First-principles data

PBEsol run on NbCr4C5 [R-3m] finished: cell parameter a = 2.956 Å, unit cell dimension c = 35.21 Å, crystal density = 6.751 g/cm^3, nearest-neighbor distance averaged over all atoms = 2.045 Å
PBE run on HfZr3CN3 [R3m], +1.2% biaxial strain in the (0001) plane finished: cell parameter a = 3.299 Å, unit cell dimension c = 31.73 Å, crystal density = 8.432 g/cm^3, nearest-neighbor distance averaged over all atoms = 2.296 Å, minimum distance from N to its nearest neighbors = 2.275 Å, longest N–neighbour distance in the first coordination sphere = 2.379 Å
PBE run on BaSrHf2O6 [P4/mmm], -1% (001) biaxial strain finished: cell parameter a = 4.124 Å, unit cell dimension c = 8.372 Å, crystal density = 7.906 g/cm^3, nearest-neighbor distance averaged over all atoms = 2.238 Å, minimum distance from Ba to its nearest neighbors = 2.916 Å, longest Ba–neighbour distance in the first coordination sphere = 2.975 Å
PBE run on SmYMn4Ge4 [P4/mmm] finished: cell parameter a = 3.960 Å, unit cell dimension c = 10.89 Å
PBE run on VW4N5 [P-6m2], -1.5% (0001) biaxial strain finished: cell parameter a = 2.813 Å, unit cell dimension c = 14.38 Å, crystal density = 14.43 g/cm^3, nearest-neighbor distance averaged over all atoms = 2.154 Å, minimum distance from N to its nearest neighbors = 2.102 Å, longest N–neighbour distance in the first coordination sphere = 2.226 Å
PBE+U run on GdCuGa4 [Cmcm] finished: cell parameter a = 4.129 Å, unit-cell parameter b = 15.80 Å, unit cell dimension c = 6.746 Å
PBE+D3(BJ) run on HfSSe [P3m1], -3.6% (0001) biaxial strain finished: cell parameter a = 3.528 Å, unit cell dimension c = 5.987 Å, crystal density = 7.449 g/cm^3, nearest-neighbor distance averaged over all atoms = 2.557 Å, minimum distance from S to its nearest neighbors = 2.514 Å, longest S–neighbour distance in the first coordination sphere = 2.514 Å
rev-vdW-DF2 run on SnReSe4 [P2/m], at 0.5 GPa finished: cell parameter a = 5.616 Å, unit-cell parameter b = 3.471 Å, unit cell dimension c = 6.995 Å, crystal density = 7.582 g/cm^3, nearest-neighbor distance averaged over all atoms = 2.551 Å, minimum distance from Re to its nearest neighbors = 2.483 Å